Compound & Space group & Case & Method & Remark & Result \\
\hline
MoC & P-6m2 & V dissolved, rich limits set by the pure elements or spontaneous vacancies, ignoring other compounds & RPBE on r2SCAN geometries & the same calculation in r2SCAN missed its lab check & Mo-rich equilibrium activation enthalpy of diffusion via V_Mo, with its most stable site as the zero of energy 8.27 eV; equilibrium activation energy Q for diffusion via Mo vacancies in the C-rich limit, measured from its lowest-energy site 7.90 eV \\
Mo3Al & Pm-3n & Zn dissolved, rich limits set by the pure elements or spontaneous vacancies, ignoring other compounds & RPBE on r2SCAN geometries & the same calculation in r2SCAN missed its lab check; this route is in doubt & Mo-rich equilibrium activation enthalpy of diffusion via V_Mo, with its most stable site as the zero of energy 6.94 eV; equilibrium activation energy Q for diffusion via Mo vacancies in the Al-rich limit, measured from its lowest-energy site 5.40 eV \\